Simulation summary

Mg2GeO4 (space group Fd-3m), temperature: 300, mass of: Mg, mass: 58.7 by Boltzmann equation in r2SCAN, with Mg's mass set to 58.7 → average lattice thermal conductivity at 300 K (BTE, r2SCAN) with the atomic mass of one element changed 29.61 W m⁻¹ K⁻¹, largest principal value of the r2SCAN BTE lattice thermal conductivity tensor at 300 K with the mass of one element artificially altered 29.61 W m⁻¹ K⁻¹, r2SCAN BTE phonon thermal conductivity κph in the direction of poorest heat conduction at 300 K, with one element assigned a different mass 29.61 W m⁻¹ K⁻¹, lattice thermal conductivity anisotropy κ_max/κ_min at 300 K with one element's mass changed (BTE, r2SCAN) 1.00, κ_lat (avg., isotopically pure, 300 K, r2SCAN-BTE, mass of one element modified) 30.75 W m⁻¹ K⁻¹, mean relative phonon linewidth at 300 K (BTE, r2SCAN, one element's mass changed) 1.13 %
Cs2ZnAlAs2Br (space group I-4m2), temperature: 300, mass of: Br, mass: 127.0 by Boltzmann equation in r2SCAN, with Br's mass set to 127 → average lattice thermal conductivity at 300 K (BTE, r2SCAN) with the atomic mass of one element changed 1.53 W m⁻¹ K⁻¹, largest principal value of the r2SCAN BTE lattice thermal conductivity tensor at 300 K with the mass of one element artificially altered 1.99 W m⁻¹ K⁻¹, r2SCAN BTE phonon thermal conductivity κph in the direction of poorest heat conduction at 300 K, with one element assigned a different mass 0.62 W m⁻¹ K⁻¹, lattice thermal conductivity anisotropy κ_max/κ_min at 300 K with one element's mass changed (BTE, r2SCAN) 3.21, κ_lat (avg., isotopically pure, 300 K, r2SCAN-BTE, mass of one element modified) 1.54 W m⁻¹ K⁻¹, mean relative phonon linewidth at 300 K (BTE, r2SCAN, one element's mass changed) 2.10 %
CaCuPt2O6 (space group Cmmm), temperature: 300, mass of: Cu, mass: 195.0 by Boltzmann equation in r2SCAN, with Cu's mass set to 195 (remark: without scattering by spins) → average lattice thermal conductivity at 300 K (BTE, r2SCAN) with the atomic mass of one element changed 31.94 W m⁻¹ K⁻¹, largest principal value of the r2SCAN BTE lattice thermal conductivity tensor at 300 K with the mass of one element artificially altered 44.31 W m⁻¹ K⁻¹, r2SCAN BTE phonon thermal conductivity κph in the direction of poorest heat conduction at 300 K, with one element assigned a different mass 22.77 W m⁻¹ K⁻¹, lattice thermal conductivity anisotropy κ_max/κ_min at 300 K with one element's mass changed (BTE, r2SCAN) 1.95, κ_lat (avg., isotopically pure, 300 K, r2SCAN-BTE, mass of one element modified) 33.32 W m⁻¹ K⁻¹, lattice thermal conductivity along the a axis at 300 K from the Boltzmann transport equation in r2SCAN with the atomic mass of one element changed 28.75 W m⁻¹ K⁻¹
KLaSn2Te2O12 (space group P312), temperature: 300, mass of: K, mass: 138.9 by Boltzmann equation in r2SCAN, with K's mass set to 138.9 → average lattice thermal conductivity at 300 K (BTE, r2SCAN) with the atomic mass of one element changed 3.74 W m⁻¹ K⁻¹, largest principal value of the r2SCAN BTE lattice thermal conductivity tensor at 300 K with the mass of one element artificially altered 5.14 W m⁻¹ K⁻¹, r2SCAN BTE phonon thermal conductivity κph in the direction of poorest heat conduction at 300 K, with one element assigned a different mass 0.95 W m⁻¹ K⁻¹, lattice thermal conductivity anisotropy κ_max/κ_min at 300 K with one element's mass changed (BTE, r2SCAN) 5.43, κ_lat (avg., isotopically pure, 300 K, r2SCAN-BTE, mass of one element modified) 3.79 W m⁻¹ K⁻¹, mean relative phonon linewidth at 300 K (BTE, r2SCAN, one element's mass changed) 1.24 %
GaGe2As (space group R3m), temperature: 300, mass of: Ga, mass: 27.0 by Boltzmann equation in r2SCAN+rVV10, with Ga's mass set to 27 → average lattice thermal conductivity at 300 K (BTE, r2SCAN) with the atomic mass of one element changed 40.78 W m⁻¹ K⁻¹, largest principal value of the r2SCAN BTE lattice thermal conductivity tensor at 300 K with the mass of one element artificially altered 46.16 W m⁻¹ K⁻¹, r2SCAN BTE phonon thermal conductivity κph in the direction of poorest heat conduction at 300 K, with one element assigned a different mass 30.02 W m⁻¹ K⁻¹, lattice thermal conductivity anisotropy κ_max/κ_min at 300 K with one element's mass changed (BTE, r2SCAN) 1.54, κ_lat (avg., isotopically pure, 300 K, r2SCAN-BTE, mass of one element modified) 44.15 W m⁻¹ K⁻¹, mean relative phonon linewidth at 300 K (BTE, r2SCAN, one element's mass changed) 0.38 %
Ag2CdSnTe4 (space group I-4), temperature: 300, mass of: Sn, mass: 28.1 by Boltzmann equation in r2SCAN, with Sn's mass set to 28.1 → average lattice thermal conductivity at 300 K (BTE, r2SCAN) with the atomic mass of one element changed 1.29 W m⁻¹ K⁻¹, largest principal value of the r2SCAN BTE lattice thermal conductivity tensor at 300 K with the mass of one element artificially altered 1.29 W m⁻¹ K⁻¹, r2SCAN BTE phonon thermal conductivity κph in the direction of poorest heat conduction at 300 K, with one element assigned a different mass 1.29 W m⁻¹ K⁻¹, lattice thermal conductivity anisotropy κ_max/κ_min at 300 K with one element's mass changed (BTE, r2SCAN) 1.00, κ_lat (avg., isotopically pure, 300 K, r2SCAN-BTE, mass of one element modified) 1.30 W m⁻¹ K⁻¹, mean relative phonon linewidth at 300 K (BTE, r2SCAN, one element's mass changed) 5.02 %
ordered Hg0.5Cd0.25Zn0.25S (space group I-42m), temperature: 300, mass of: S, mass: 79.0 by Boltzmann equation in r2SCAN+rVV10, with S's mass set to 79 → average lattice thermal conductivity at 300 K (BTE, r2SCAN) with the atomic mass of one element changed 0.93 W m⁻¹ K⁻¹, largest principal value of the r2SCAN BTE lattice thermal conductivity tensor at 300 K with the mass of one element artificially altered 1.08 W m⁻¹ K⁻¹, r2SCAN BTE phonon thermal conductivity κph in the direction of poorest heat conduction at 300 K, with one element assigned a different mass 0.64 W m⁻¹ K⁻¹, lattice thermal conductivity anisotropy κ_max/κ_min at 300 K with one element's mass changed (BTE, r2SCAN) 1.67, κ_lat (avg., isotopically pure, 300 K, r2SCAN-BTE, mass of one element modified) 0.94 W m⁻¹ K⁻¹, mean relative phonon linewidth at 300 K (BTE, r2SCAN, one element's mass changed) 5.32 %
sulvanite-type copper vanadium telluride, temperature: 300, mass of: V, mass: 181.0 by Boltzmann equation in r2SCAN+rVV10, with V's mass set to 181 → average lattice thermal conductivity at 300 K (BTE, r2SCAN) with the atomic mass of one element changed 5.78 W m⁻¹ K⁻¹, largest principal value of the r2SCAN BTE lattice thermal conductivity tensor at 300 K with the mass of one element artificially altered 5.78 W m⁻¹ K⁻¹, r2SCAN BTE phonon thermal conductivity κph in the direction of poorest heat conduction at 300 K, with one element assigned a different mass 5.78 W m⁻¹ K⁻¹, lattice thermal conductivity anisotropy κ_max/κ_min at 300 K with one element's mass changed (BTE, r2SCAN) 1.00, κ_lat (avg., isotopically pure, 300 K, r2SCAN-BTE, mass of one element modified) 5.85 W m⁻¹ K⁻¹, mean relative phonon linewidth at 300 K (BTE, r2SCAN, one element's mass changed) 1.00 %
actinium sesquisulfide (space group R-3c), temperature: 300, mass of: S, mass: 227.0 by Boltzmann equation in r2SCAN, with S's mass set to 227 → average lattice thermal conductivity at 300 K (BTE, r2SCAN) with the atomic mass of one element changed 1.83 W m⁻¹ K⁻¹, largest principal value of the r2SCAN BTE lattice thermal conductivity tensor at 300 K with the mass of one element artificially altered 1.94 W m⁻¹ K⁻¹, r2SCAN BTE phonon thermal conductivity κph in the direction of poorest heat conduction at 300 K, with one element assigned a different mass 1.78 W m⁻¹ K⁻¹, lattice thermal conductivity anisotropy κ_max/κ_min at 300 K with one element's mass changed (BTE, r2SCAN) 1.09, κ_lat (avg., isotopically pure, 300 K, r2SCAN-BTE, mass of one element modified) 1.84 W m⁻¹ K⁻¹, mean relative phonon linewidth at 300 K (BTE, r2SCAN, one element's mass changed) 1.78 %
CeHfTaO6 (space group P312), temperature: 300, mass of: Ta, mass: 92.9 by Boltzmann equation in r2SCAN, with Ta's mass set to 92.9 (remark: without scattering by spins) → average lattice thermal conductivity at 300 K (BTE, r2SCAN) with the atomic mass of one element changed 5.22 W m⁻¹ K⁻¹, largest principal value of the r2SCAN BTE lattice thermal conductivity tensor at 300 K with the mass of one element artificially altered 5.66 W m⁻¹ K⁻¹, r2SCAN BTE phonon thermal conductivity κph in the direction of poorest heat conduction at 300 K, with one element assigned a different mass 4.34 W m⁻¹ K⁻¹, lattice thermal conductivity anisotropy κ_max/κ_min at 300 K with one element's mass changed (BTE, r2SCAN) 1.31, κ_lat (avg., isotopically pure, 300 K, r2SCAN-BTE, mass of one element modified) 5.23 W m⁻¹ K⁻¹, lattice thermal conductivity along the a axis at 300 K from the Boltzmann transport equation in r2SCAN with the atomic mass of one element changed 5.66 W m⁻¹ K⁻¹
Cs2Cd3Te4 (space group Ibam), temperature: 300, mass of: Cs, mass: 39.0 by Boltzmann equation in r2SCAN+rVV10, with Cs's mass set to 39 → average lattice thermal conductivity at 300 K (BTE, r2SCAN) with the atomic mass of one element changed 0.62 W m⁻¹ K⁻¹, largest principal value of the r2SCAN BTE lattice thermal conductivity tensor at 300 K with the mass of one element artificially altered 0.72 W m⁻¹ K⁻¹, r2SCAN BTE phonon thermal conductivity κph in the direction of poorest heat conduction at 300 K, with one element assigned a different mass 0.48 W m⁻¹ K⁻¹, lattice thermal conductivity anisotropy κ_max/κ_min at 300 K with one element's mass changed (BTE, r2SCAN) 1.52, κ_lat (avg., isotopically pure, 300 K, r2SCAN-BTE, mass of one element modified) 0.62 W m⁻¹ K⁻¹, mean relative phonon linewidth at 300 K (BTE, r2SCAN, one element's mass changed) 4.10 %
Hf2(BO4)(PO4) (space group I-4m2), temperature: 300, grain: 20, mass of: B, mass: 31.0 by Boltzmann equation in r2SCAN, with B's mass set to 31 → average lattice thermal conductivity at 300 K (BTE, r2SCAN) with the atomic mass of one element changed 16.73 W m⁻¹ K⁻¹, largest principal value of the r2SCAN BTE lattice thermal conductivity tensor at 300 K with the mass of one element artificially altered 18.23 W m⁻¹ K⁻¹, r2SCAN BTE phonon thermal conductivity κph in the direction of poorest heat conduction at 300 K, with one element assigned a different mass 15.97 W m⁻¹ K⁻¹, lattice thermal conductivity anisotropy κ_max/κ_min at 300 K with one element's mass changed (BTE, r2SCAN) 1.14, κ_lat (avg., isotopically pure, 300 K, r2SCAN-BTE, mass of one element modified) 16.83 W m⁻¹ K⁻¹, mean relative phonon linewidth at 300 K (BTE, r2SCAN, one element's mass changed) 1.10 %
chalcopyrite zinc silicon nitride, temperature: 300, mass of: Si, mass: 72.6 by Boltzmann equation in r2SCAN, with Si's mass set to 72.6 → average lattice thermal conductivity at 300 K (BTE, r2SCAN) with the atomic mass of one element changed 63.61 W m⁻¹ K⁻¹, largest principal value of the r2SCAN BTE lattice thermal conductivity tensor at 300 K with the mass of one element artificially altered 70.07 W m⁻¹ K⁻¹, r2SCAN BTE phonon thermal conductivity κph in the direction of poorest heat conduction at 300 K, with one element assigned a different mass 60.38 W m⁻¹ K⁻¹, lattice thermal conductivity anisotropy κ_max/κ_min at 300 K with one element's mass changed (BTE, r2SCAN) 1.16, κ_lat (avg., isotopically pure, 300 K, r2SCAN-BTE, mass of one element modified) 67.91 W m⁻¹ K⁻¹, mean relative phonon linewidth at 300 K (BTE, r2SCAN, one element's mass changed) 0.71 %
Bi7TaO16 (space group P-1), temperature: 300, mass of: Ta, mass: 31.0 by Boltzmann equation in r2SCAN, with Ta's mass set to 31 → average lattice thermal conductivity at 300 K (BTE, r2SCAN) with the atomic mass of one element changed 3.17 W m⁻¹ K⁻¹, largest principal value of the r2SCAN BTE lattice thermal conductivity tensor at 300 K with the mass of one element artificially altered 4.04 W m⁻¹ K⁻¹, r2SCAN BTE phonon thermal conductivity κph in the direction of poorest heat conduction at 300 K, with one element assigned a different mass 2.35 W m⁻¹ K⁻¹, lattice thermal conductivity anisotropy κ_max/κ_min at 300 K with one element's mass changed (BTE, r2SCAN) 1.72, κ_lat (avg., isotopically pure, 300 K, r2SCAN-BTE, mass of one element modified) 3.17 W m⁻¹ K⁻¹, mean relative phonon linewidth at 300 K (BTE, r2SCAN, one element's mass changed) 2.70 %
ordered Ge0.9Si0.1 (space group I-4), temperature: 300, mass of: Si, mass: 72.6 by Boltzmann equation in r2SCAN, with Si's mass set to 72.6 → average lattice thermal conductivity at 300 K (BTE, r2SCAN) with the atomic mass of one element changed 52.80 W m⁻¹ K⁻¹, largest principal value of the r2SCAN BTE lattice thermal conductivity tensor at 300 K with the mass of one element artificially altered 53.54 W m⁻¹ K⁻¹, r2SCAN BTE phonon thermal conductivity κph in the direction of poorest heat conduction at 300 K, with one element assigned a different mass 51.30 W m⁻¹ K⁻¹, lattice thermal conductivity anisotropy κ_max/κ_min at 300 K with one element's mass changed (BTE, r2SCAN) 1.04, κ_lat (avg., isotopically pure, 300 K, r2SCAN-BTE, mass of one element modified) 58.84 W m⁻¹ K⁻¹, mean relative phonon linewidth at 300 K (BTE, r2SCAN, one element's mass changed) 0.40 %
lithium aluminium oxide (space group I-42d), temperature: 300, mass of: Al, mass: 10.8 by Boltzmann equation in r2SCAN, with Al's mass set to 10.8 → average lattice thermal conductivity at 300 K (BTE, r2SCAN) with the atomic mass of one element changed 32.54 W m⁻¹ K⁻¹, largest principal value of the r2SCAN BTE lattice thermal conductivity tensor at 300 K with the mass of one element artificially altered 38.57 W m⁻¹ K⁻¹, r2SCAN BTE phonon thermal conductivity κph in the direction of poorest heat conduction at 300 K, with one element assigned a different mass 29.53 W m⁻¹ K⁻¹, lattice thermal conductivity anisotropy κ_max/κ_min at 300 K with one element's mass changed (BTE, r2SCAN) 1.31, κ_lat (avg., isotopically pure, 300 K, r2SCAN-BTE, mass of one element modified) 33.46 W m⁻¹ K⁻¹, mean relative phonon linewidth at 300 K (BTE, r2SCAN, one element's mass changed) 0.60 %